First-principles data

diamond-cubic Ge (Fd-3m), interstitial Mo by DD-RSH-CAM → shortest Mo–Ge bond length, q = +1 2.47 Å, shortest Mo–Ge bond length, q = 0 2.47 Å